Calculated properties

r²SCAN+rVV10 gives a free-standing (101) slab of polar orthorhombic (Pca21) ZrO2 with 8 cation layers (polar axis c, with 1 H2O taken up on each face per 37 Å² cell) (remark: not checked against measurements; it may have no barrier to the lower form; sensitive to the arrangement of H; only metastable) a vacuum level at the polarization's positive face minus that at its negative face of -1.61 eV.